Calculated properties

| Compound | System | Functional | Remark | Result |
|---|---|---|---|---|
| hexagonal GaN | tungsten-on-gallium substitution (W_Ga), net magnetization 0 μB (q = +3), 1 μB (q = +2) | HISS | such values missed their lab check | vertical luminescence energy for conduction-band electron capture, initial defect charge +3 1.65 eV; vertical photoionization energy for electron emission from charge state +2 3.11 eV; E_em for hole capture at q = +2 (vertical, if radiative) 0.94 eV; E_abs for hole photoemission to the valence band from q = +3 (vertical) 2.41 eV |
| 4H-SiC | defect pair of a carbon vacancy and a carbon vacancy (V_C–V_C), hk configuration on C sites, total magnetic moment 1 μ_B for q = +3 and 0 μ_B for q = +2 | r2SCAN meta-GGA | the pair isn't bound at some charges; such energies were too low in their lab check | vertical luminescence energy for conduction-band electron capture, initial defect charge +3 1.91 eV; E_abs for hole photoemission to the valence band from q = +3 (vertical) 0.70 eV |